Calculated properties

[PBE0-D3(BJ)//ωB97X-D3(BJ)] the gas-phase dissociative ionization e⁻ + Co(SiCl3)(CO)2 → Co(SiCl3)(CO) + CO⁺ + 2 e⁻ (remark: not checked against measurements; a ground state's spin is unsure): Eth (thermochemical, 0 K) = 14.95 eV
[B2GP-PLYP-D3(BJ)//ωB97X-D3(BJ)] gas-phase dissociative electron attachment e⁻ + InCl(OtBu) → In(OtBu)⁻ + Cl (remark: not checked against measurements): Eth (thermochemical, 0 K) = 1.86 eV
[PBE0-D3(BJ)//ωB97X-D3(BJ)] gas-phase dissociative electron attachment e⁻ + Si(vinyl)Cl2 → Si(vinyl)Cl + Cl⁻ (remark: not checked against measurements): Eth (thermochemical, 0 K) = -0.12 eV
[r2SCAN-D4//ωB97X-D3(BJ)] gas-phase dissociative electron attachment e⁻ + Si(nBu)Cl3 → Si(nBu)Cl2 + Cl⁻ (remark: not checked against measurements): Eth (thermochemical, 0 K) = 1.11 eV
[PBE0-D3(BJ)//ωB97X-D3(BJ)] gas-phase ion-pair formation e⁻ + SnCl3(OMe) → SnCl3⁻ + OCH3⁺ (rearranged) + e⁻ (remark: not checked against measurements): Eth (thermochemical, 0 K) = 6.20 eV
[ωB97M-V//ωB97X-D3(BJ)] gas-phase ion-pair formation e⁻ + AlBr3(thf) → AlBr2(thf)⁺ + Br⁻ + e⁻, thf: tetrahydrofuran (remark: not checked against measurements): Eth (thermochemical, 0 K) = 6.89 eV
[PBE0-D3(BJ)//ωB97X-D3(BJ)] electron attachment to an isolated MoO2(NH2)2 molecule with dissociation into neutral MoO2(NH2) and the NH2⁻ anion (remark: not checked against measurements): Eth (thermochemical, 0 K) = 3.19 eV
[B2GP-PLYP-D3(BJ)//ωB97X-D3(BJ)] electron-attachment-induced fragmentation of vapor-phase SiH2I into SiH2⁻ and neutral I (remark: not checked against measurements): Eth (thermochemical, 0 K) = 1.31 eV
[r2SCAN-D4//ωB97X-D3(BJ)] gas-phase dissociative electron attachment e⁻ + HfCl3(Me-amd) → HfCl2(Me-amd) + Cl⁻, Me-amd: N,N'-dimethylacetamidinato (remark: not checked against measurements): Eth (thermochemical, 0 K) = 1.62 eV
[B2GP-PLYP-D3(BJ)//ωB97X-D3(BJ)] Ni⁻ production from gas-phase NiO by electron attachment with O atom loss (remark: not checked against measurements; the double hybrid and the other functionals disagree; spin-contaminated): Eth (thermochemical, 0 K) = 1.67 eV
[r2SCAN-D4//ωB97X-D3(BJ)] gas-phase dissociative electron attachment e⁻ + ZnCl(OtBu) → ZnCl + OtBu⁻ (remark: not checked against measurements): Eth (thermochemical, 0 K) = 1.77 eV
[r2SCAN-D4//ωB97X-D3(BJ)] gas-phase reaction e + PtO2 → PtO + O⁺ + 2e (remark: not checked against measurements): Eth (thermochemical, 0 K) = 18.73 eV
[ωB97M-V//ωB97X-D3(BJ)] gas-phase dissociative ionization e⁻ + (SiH2O)3 → H5O3Si3 (SMILES O1[SiH]O[SiH2]O[SiH2]1) + H⁺ + 2 e⁻, parent molecule: cyclotrisiloxane (remark: not checked against measurements): Eth (thermochemical, 0 K) = 17.50 eV
[CCSD(T)//ωB97X-D3(BJ)] electron attachment to an isolated CF3COOH molecule with dissociation into neutral CF3CO and the OH⁻ anion, parent molecule: trifluoroacetic acid (remark: not checked against measurements): Eth (thermochemical, 0 K) = 2.86 eV
[B2GP-PLYP-D3(BJ)//ωB97X-D3(BJ)] gas-phase dissociative electron attachment e⁻ + SiMe2(OMe) → SiMe(OMe) + CH3⁻ (remark: not checked against measurements): Eth (thermochemical, 0 K) = 2.22 eV
[ωB97M-V//ωB97X-D3(BJ)] the gas-phase dissociative ionization e⁻ + ScCl2I → ScClI + Cl⁺ + 2 e⁻ (remark: not checked against measurements): Eth (thermochemical, 0 K) = 17.96 eV